Simulation summary

When RhRu4Zr5 (#123) is calculated with r2SCAN, the distance between the nearest zirconium and ruthenium atoms is 2.81 Å and the distance between the nearest zirconium and rhodium atoms is 2.83 Å.
When AlGa4Cu3Ca2 (#115) is calculated with r2SCAN, the partial DOS of Ca 3d states at E_F per eV and Ca atom is 0.36, the partial DOS of Cu 3d states at E_F per eV and Cu atom is 0.11, the partial DOS of Ga 4s states at E_F per eV and Ga atom is 0.041, the partial DOS of Ga 4p states at E_F per eV and Ga atom is 0.48 and the partial DOS of Al 3p states at E_F per eV and Al atom is 0.25.
We ran r2SCAN on Co2NiPt (P4/mmm) and found that its stiffness matrix element C11 is 290 GPa, its stiffness matrix element C12 is 231 GPa, its stiffness matrix element C13 is 159 GPa, its stiffness matrix element C33 is 342 GPa, its stiffness matrix element C44 is 135 GPa and its stiffness matrix element C66 is 178 GPa.
We ran r2SCAN on Au6CuPd5 (#71) and found that its volume per atom is 16 Å3/atom.